Calculated properties

Crystal, Symmetry, System, Functional, Remark, Result
Ca4Tl4S4Br3Cl, "R3m, No. 160", -, rev-vdW-DF2, -, mean electron effective mass 1.24 electron masses
tetragonal Ta5Si3, -, "Sn_Ta (11-fold site), with 10% tin", SCAN, -, density of states within about 0.4 eV of the Fermi level 0.372 states/eV per atom
Sc2In3, P4/m, -, DFT-LDA, doubtful: it includes the strain energy of another functional's geometry, formation energy -0.48 eV per atom
CoNiTe4 (010), "C2/m, No. 12", t_film = 3.8 Å, DFT (r2SCAN), -, density of states within about 0.2 eV of the Fermi level 0.694 states/eV per atom
Hg4SeSTe2, "C2, No. 5", -, MACE-MPA-0 (machine-learned potential), -, volume 33.0 Å³ per atom
LaSi, -, "film with its surfaces parallel to the (001) planes, thickness of about 12 Å, with substitution of the outermost La by Zr", DFT (PBEsol), -, mean distance to the nearest neighbour 2.744 Å; height between the outermost atoms 9.845 Å; distance from a replaced site to the nearest atom of the rest of the film 2.752 Å
Rb2SrCr2O8, "R-3m, No. 166", -, DFT (r2SCAN), -, formation energy -2.34 eV per atom
Nb2Mo3, P4/mmm, "(110) surface, 6.7 Å film", DFT (PBEsol), -, work function 4.70 eV
V5S4, I4/m, "I substituting for S, 1 in 12", DFT (PBEsol), -, substitution energy 3.05 eV
Mn8FeCoPt6, "Fmmm, No. 69", -, vdW-DF2, not the ground state, net magnetic moment 2.11 μB per atom
AgBiF5, "C2/c, No. 15", "Au_Ag, 1/4 substitution", DFT (PBEsol), -, substitution energy 0.61 eV
WMo3Se2Te6, Cm, "neutral Mo-on-Te antisite (site 5 of 6), 24-atom cell, from the pure elements", BEEF-vdW, doubtful: it includes the strain energy of another functional's geometry, formation energy 3.81 eV